compound	symmetry	method	states at the Fermi level per eV per atom of its element (Y 4d)	states at the Fermi level per eV per atom of its element (Sb 5s)	states at the Fermi level per eV per atom of its element (Sb 5p)
YSb$_2$	#62	r2SCAN+rVV10	0.52	0.039	0.49